Calculated properties

* Li₂NiP₂S₆ (space group P312, No. 149): DFT-r2SCAN splitting between the top valence band and the next same-spin band 0.25 eV
* AgIrLa₂O₆ (space group R3̄, No. 148): DFT-r2SCAN splitting between the top valence band and the next same-spin band 0.15 eV
* NaCuCrCl6 (space group C2): r2SCAN+U splitting between the top valence band and the next same-spin band 0.37 eV
* NpO₃Sc (space group Pnma, No. 62): DFT-r2SCAN splitting between the top valence band and the next same-spin band 0.00 eV
* Sr2MnNbO6 (space group I4/m): r2SCAN+U splitting between the top valence band and the next same-spin band 1.72 eV
* CsO₈RuS₂ (space group C2/m, No. 12): DFT-r2SCAN splitting between the top valence band and the next same-spin band 0.31 eV
* CaMnOSe (space group Cmc2₁, No. 36): DFT-r2SCAN splitting between the top valence band and the next same-spin band 0.00 eV
* Cu₂NbO₈SmSr₂ (space group I4/mcm, No. 140): DFT-r2SCAN splitting between the top valence band and the next same-spin band 0.00 eV
* Cu2Cr3TaS8 (space group Pmna): DFT-r2SCAN splitting between the top valence band and the next same-spin band 0.00 eV
* RbUOBr4 (space group C2/m): r2SCAN+rVV10 splitting between the top valence band and the next same-spin band 0.64 eV
* Cl₄H₂Mn (space group C2/m, No. 12): r2SCAN+U+rVV10 splitting between the top valence band and the next same-spin band 0.68 eV
* C8H20Cl4MoO2 (space group P21/c): r2SCAN+rVV10 splitting between the top valence band and the next same-spin band 0.00 eV, magnitude of the VBM offset between spin channels 1.33 eV
* FrMn₂O₄ (space group P1̄, No. 2): r2SCAN+U splitting between the top valence band and the next same-spin band 1.13 eV
* Cs₃S₆Sr₂U (space group C2/m, No. 12): r2SCAN+rVV10 splitting between the top valence band and the next same-spin band 0.59 eV, magnitude of the VBM offset between spin channels 0.64 eV
* Br₈CsLi₂Os (space group P1̄, No. 2): r2SCAN+rVV10 splitting between the top valence band and the next same-spin band 0.00 eV
* MnN₆Na₃Np₂ (space group C2/m, No. 12): DFT-r2SCAN splitting between the top valence band and the next same-spin band 0.16 eV
* CaNiO₈Sc₄ (space group R3m, No. 160): r2SCAN+U splitting between the top valence band and the next same-spin band 0.00 eV
* CuO₃Se (space group Pbca, No. 61): DFT-r2SCAN splitting between the top valence band and the next same-spin band 0.00 eV
* FeZrI6 (space group P-31m): r2SCAN+U+rVV10 splitting between the top valence band and the next same-spin band 0.12 eV
* Cl₆CoK₂Pb (space group P1̄, No. 2): r2SCAN+U+rVV10 splitting between the top valence band and the next same-spin band 0.16 eV
* AsFeO₄ (space group Pmn2₁, No. 31): r2SCAN+U splitting between the top valence band and the next same-spin band 0.03 eV
* Br₆NiTc (space group P3̄1m, No. 162): r2SCAN+U+rVV10 splitting between the top valence band and the next same-spin band 0.00 eV
* CuO₉P₃ (space group P2₁2₁2₁, No. 19): DFT-r2SCAN splitting between the top valence band and the next same-spin band 0.00 eV, magnitude of the VBM offset between spin channels 0.05 eV
* BiFeO₃ (space group C2/m, No. 12): r2SCAN+U splitting between the top valence band and the next same-spin band 0.17 eV